{"formula": "(11-20)-oriented NiRbBr3 surface", "sg": "P6_3/mmc", "case": "slab thickness = 10.9 Å", "xc": "PBEsol", "remark": "not the ground state", "electron affinity [eV]": 4.88}
{"formula": "(11-20)-oriented Al2InPSb2 surface", "sg": "P3m1", "case": "slab thickness = 4.3 Å", "xc": "LDA", "electron affinity [eV]": 3.87}
{"formula": "La2ZnTiO6", "sg": "P21/c", "case": "(010) surface, 8.4 Å film", "xc": "r²SCAN+rVV10", "electron affinity [eV]": 2.69}
{"formula": "(010)-oriented Mg3S2Se surface", "sg": "Immm", "case": "slab thickness = 10.6 Å", "xc": "HSE06", "electron affinity [eV]": 2.49}
{"formula": "PbIn2F4", "case": "sheet", "xc": "LDA", "electron affinity [eV]": 2.65}
{"formula": "Zn5SSe2Te2", "sg": "I-4m2", "case": "(100) surface, 8.2 Å film", "xc": "optPBE-vdW", "electron affinity [eV]": 3.96}
{"formula": "AuAsTe", "sg": "Pca21", "case": "sheet, 2 layers", "xc": "r²SCAN+D3(BJ)", "electron affinity [eV]": 4.18}
{"formula": "(100)-oriented Sc2S2Se surface", "sg": "Immm", "case": "slab thickness = 14.9 Å", "xc": "rev-vdW-DF2", "electron affinity [eV]": 4.15}
{"formula": "Ba2MgAsSb", "case": "(100) film, about 10 Å thick (on the ordered crystal's own axes), with Sr for the outermost Ba", "xc": "HSE06", "electron affinity [eV]": 2.65}
{"formula": "(010)-oriented PbCs2SbH surface", "sg": "P2_1/m", "case": "slab thickness = 13.9 Å", "xc": "HSE06", "remark": "doubtful: the run may have ended in a false, metastable or unconverged electronic or spin state", "electron affinity [eV]": 2.03}
{"formula": "ZnPbSeTe", "sg": "P3m1", "case": "sheet, thickness 1 layer", "xc": "LDA", "electron affinity [eV]": 4.64}
{"formula": "(11-20)-oriented BiCdKCl6 surface", "sg": "P312", "case": "slab thickness = 10.4 Å", "xc": "HSE06", "electron affinity [eV]": 3.42}